Computed values

AlHF2(ads) → AlHF(ads) + F(ads) on the Ru(0001) surface by rev-vdW-DF2 → r(Al···F) of the scissile bond in the transition structure 2.74 Å, ν‡ (magnitude of the imaginary frequency, fixed slab) 99 cm⁻¹, net QTAIM charge on the adsorbate in the transition state 0.05 e, zero-point energy contribution to the forward activation barrier -0.03 eV
TiO2 in the rutile structure with Ga on 2 of the Ti sites and 1 O site left vacant in 8 formula units, MoO2-clamped (110) epitaxial film, most stable arrangement identified, space group P1, ideal rutile axis convention with a ≤ b by PBEsol on r2SCAN+rVV10 geometries (remark: not checked against measurements; for one orientation of the dopants) → mean Z*aa(Ga) 3.09 e, average Born effective charge of Ga along the b axis 3.13 e, mean cc component of the Born effective charge tensor of Ga 3.85 e, mean Z*aa(Ti) 5.11 e, average Born effective charge of Ti along the b axis 5.11 e, mean cc component of the Born effective charge tensor of Ti 6.32 e
glassy GaF3, reaction Ga(acac)* + F* + Hacac(g) → Ga(acac)2* + HF(g) at a top Ga atom (originally bonded to 5 F), in-plane supercell area: 1.39 nm2 by RPBE//r2SCAN+rVV10 (remark: not checked against measurements; a state may be metastable; one site of one small amorphous model) → reaction energy of the ligand uptake step 1.16 eV
[Cd(C5H7O2)(H2O)5]⁺ cation in water, pentagonal bipyramidal, singlet, ligand bound by 2 carbonyl O; ligand, in any protonation state: acetylacetonate by B3LYP-D4/C-PCM with no outer waters → max. harmonic vib. freq. 3835 cm⁻¹
one Sr atom on defect-free freestanding single-layer 1H-MoS2, at its adsorption site by r2SCAN+rVV10 (remark: this method missed its lab check) → magnitude of z relative to the sheet midplane 3.56 Å
nickel monosilicide (Pnma), Ni vacancy hopping, self-diffusion, cell setting with b < a < c by PBEsol on r2SCAN geometries (remark: not checked against measurements; an upper bound; activation energies built on it missed their lab check) → Em (3D) 2.48 eV
bare RuAl(110), surface Al atom (bonded to 6 Ru and 3 Al, and to Cl of the adsorbate; level with the adsorbate-free surface's top heavy atom; one of 2 alike) beside reacted SiMe2Cl2 (split into C2H6Si (on Ru) and 2 × Cl (on Al and Ru)), coverage 1.00 per nm² by r2SCAN on r2SCAN+rVV10 geometries (remark: other products may be lower) → Al Bader charge (ground state) 1.86 e, Bader atomic charge q(Al) in the core-hole final state, hole charge counted 0.54 e
amorphous SiO2 with 4.1 OH per nm², reaction C3H9OSi* + H* → C3H10OSi at a full inhibitor layer of (diethylamino)trimethylsilane (bound by SiMe3(NEt2) + H* → SiC3H9* + C4H11N; 2.8 per nm²), 1.45 nm² cell by transition-state theory on HSE06-D3(BJ)//r2SCAN+rVV10 (remark: r2SCAN+rVV10 missed its lab check on layers' densities and losses; a lower path may exist; an unconfirmed saddle; one patch of a glass that a learned potential made; the slab has a lower form; with estimated vibrations) → Arrhenius activation energy for the forward reaction (250 °C) 1.63 eV, log10 of the forward rate constant in s⁻¹ at 250 °C -2.2, log10 of the rate constant of the reverse reaction in s⁻¹ at 250 °C 11.3
single Au atom adsorbed on clean GaAs(110), not reacted with the substrate by DFT (PBEsol) (remark: the same calculation in r2SCAN+rVV10 missed its lab check) → binding energy relative to the free atom (positive = bound) 2.51 eV
an isolated pair of neutral Zn and Zr atoms, lowest electronic state found, spin-unrestricted by scalar-relativistic CCSD(T) (remark: unlike r2SCAN's) → 2M_S at R = 1.4 Å 0.00, 2M_S at R = 1.5 Å 0.00, 2M_S at R = 1.6 Å 0.00
amorphous In-Ga-Zn-O (In:Ga:Zn = 1:3:2), O atom (bonded to 1 In, 1 Ga and 2 Zn at 1.94 to 2.30 Å), pristine structure from quench run 5 by LAK on r2SCAN geometries (remark: such values missed their lab check; a learned potential made the glass; the sign means little, as η is near 1) → ¹⁷O QCC (C_Q) 1.97 MHz
dititanium nitride (P4_2/mnm), Ag interstitial migration by DFT (r2SCAN) (remark: not checked against measurements) → activation energy for migration in the [001] direction 0.44 eV, Em (3D) 2.42 eV, dissolution energy of Ag at the rate-limiting saddle point (reference: bulk silver) 5.97 eV